DFT results

[LAK on r²SCAN geometries] amorphous In-Ga-Zn oxide (In:Ga:Zn = 4:2:3), Zn atom (bonded to 3 O and 1 H; to 4 O without the defect; 1.71 Å from the defect) at an O vacancy holding one H (charge +1; as H on metal; the missing O was bonded to 1 In, 1 Ga and 2 Zn; nearest metals Zn at 1.9 Å, Zn at 2.0 Å, Ga at 2.9 Å, Ga at 3.0 Å and In at 3.7 Å) (remark: such values missed their lab check; a learned potential made the glass; includes a lasting rearrangement of the glass): nuclear quadrupole coupling constant C_Q of ⁶⁷Zn = 23.7 MHz
[ωB97M-V//ωB97X-D3(BJ)] pre-reaction complex of the gas-phase ligand exchange MoO2Br2 + AlI3 → MoO2BrI + AlBrI2, spin singlet (remark: not checked against measurements): relative enthalpy at 298 K (vs. separated reactants) = -74.3 kJ/mol
[PBE0-D3(BJ)] gas-phase reaction RuF3 → RuF2 + F: r(Ru-F), leaving ligand, reactant geometry = 1.857 Å, total Wiberg-Mayer bond order to the dissociating ligand = 0.76, relaxed force constant of the breaking bond = 408 N/m, Σq_Bader over the atoms of the leaving ligand, reactant state = -0.56 e, bond snapping energy (electronic, unrelaxed fragments) = 323 kJ/mol
[HSE06 on r²SCAN geometries] germanium (Ge) (Fd-3m, cubic), coherent twin boundary with (111) as the twin plane, p-type, carrier concentration 10×10²⁰ cm⁻³ (remark: not checked against measurements; the cell has little or no gap): planar fault energy = 28.7 mJ/m²
[PBE0-D3(BJ) on r²SCAN+rVV10 geometries] organosilicate glass (SiCOH) with 25% of the bridging O atoms replaced by CH2 (Si32C16O48H32 supercell), one H2O molecule, lowest-energy solute site in one amorphous cell, centred 2.35 Å from the nearest atom of the solute-free host, minimum solute–host separation r(H–O) = 2.20 Å (remark: not checked against measurements; the glass is a bond-switching model): insertion energy (from the gas phase, negative when bound) = -0.55 eV
[rev-vdW-DF2] the reaction cyclo[C(C(C)(CH2))CCHC(CH2)CHCH]* + O* → cyclo[C(C(C)(CH2))CCC(CH2)CHCH]* + OH* on Ru(10-15) (remark: this method missed its lab check; a lower minimum lies just before the saddle): E_act vs. separately adsorbed reactants = 1.45 eV
[HSE06] low quartz (silica), complex of Si-site B and Si-site Ge, charge +1, spin 1, about C1 symmetry, nucleus: O with 1 B at 1.41 Å and 1 Si at 1.66 Å, 2.2 Å from the atom with the most spin (remark: HSE06, which gave the structure, may spread the hole too far): ¹⁷O Fermi contact term = -27.1 MHz, ¹⁷O dipolar hyperfine coupling T (A∥ = a_iso + 2T) = -26.2 MHz, oxygen-17 quadrupole coupling constant (QCC) = 6.16 MHz, EFG asymmetry parameter η = 0.69, ∫(ρ↑ − ρ↓) dV over the atom's Voronoi cell = 0.336 electrons, local s-channel spin population (PAW-sphere projection) = 0.009 electrons
[r2SCAN] Al3Sc (Pm-3m), free-standing 1.02 nm thick (100) film, 5 atomic layers, both faces Al-terminated, with 6 F atoms/nm² adsorbed in an ordered layer on the top face, 300 K, current along [011] (remark: not checked against measurements): ballistic-limit G/W (chemical potential shift Δμ = -0.2 eV) = 5.68 G₀/nm, ballistic-limit G/W (chemical potential shift Δμ = -0.1 eV) = 5.42 G₀/nm, ballistic-limit G/W (chemical potential shift Δμ = +0.1 eV) = 4.55 G₀/nm, ballistic-limit G/W (chemical potential shift Δμ = +0.2 eV) = 5.78 G₀/nm
[r2SCAN] ruthenium aluminide (RuAl) (Pm-3m, cubic), compression ∥ [111], all other σij = 0: small-strain Young's modulus = 335 GPa
[PBE0-D3(BJ)//ωB97X-D3(BJ)] gaseous Ru(PhEt)(cod), name: (1,5-cyclooctadiene)(ethylbenzene)ruthenium (remark: not checked against measurements; the ion is at best metastable; a dipole-bound anion wouldn't show in this basis): EA_adiab = -0.33 eV
[r²SCAN+rVV10//rev-vdW-DF2] step Ti(CH3)Cl3* + H* → TiCl3* + CH4* on the Si-terminated (111) facet of the C54 phase of TiSi2 (remark: the same calculation in rev-vdW-DF2 missed its lab check): E_act vs. separately adsorbed reactants = 0.85 eV
[scalar-relativistic LDA] isolated Fe⁰–Pt⁰ atom pair, lowest-energy state found, classical scattering from the repulsive branch, as a function of c.m. collision energy (remark: not checked against measurements): momentum transfer cross-section σmt at a collision energy of 100 eV = 4.07 Å², momentum transfer cross-section σmt at a collision energy of 300 eV = 2.69 Å², momentum transfer cross-section σmt at a collision energy of 1000 eV = 1.57 Å², momentum transfer cross-section σmt at a collision energy of 3000 eV = 0.882 Å²
[HSE06+rVV10 on r²SCAN+rVV10 geometries] one Fe atom on free-standing graphene with a V1 defect (single C vacancy) (remark: not checked against measurements; an electronic state is unsure; leaving the opening costs more): cross-layer diffusion barrier starting at the landing site = 2.82 eV
[ωB97X-D3(BJ)] gaseous Ta(OH)2, name: dihydroxotantalum (remark: a ground state's spin is unsure): zero-point energy EZP = 0.707 eV, harmonic frequency of the softest vibrational mode = 38 cm-1, highest vibrational frequency in the harmonic approximation = 4021 cm-1
[LAK on r²SCAN geometries] low-density amorphous InGaZnO4 (5.24 g/cm³), hydroxyl's O at interstitial H (charge -1; with two electrons trapped on metals) (remark: such values missed their lab check; a learned potential made the glass; some sites may ionize in a larger cell; some sites aren't minima in HSE06; most sites include a lasting rearrangement of the glass; most sites are probably less stable than at charge +1): size of the quadrupole coupling C_Q of ¹⁷O (mean over the 3 sites where it's bonded to 3 In) = 5.84 MHz, average magnitude of C_Q = e²qQ/h for ¹⁷O over the 6 sites with a bonding environment of 1 In and 1 Ga = 6.19 MHz, average magnitude of C_Q = e²qQ/h for ¹⁷O over the 6 sites with a bonding environment of 1 In and 1 Zn = 6.68 MHz, average magnitude of C_Q = e²qQ/h for ¹⁷O over the 3 sites with a bonding environment of 1 In and 2 Zn = 6.11 MHz
[r²SCAN + T-matrix] zinc blende gallium arsenide (F-43m, cubic), As-site Sn, in the q = -1 charge state (remark: not checked against measurements; the defect's scattering is probably a little low; a weak resonance can come from the cell's size): phonon-scattering resonance frequency f_res = 1.9 THz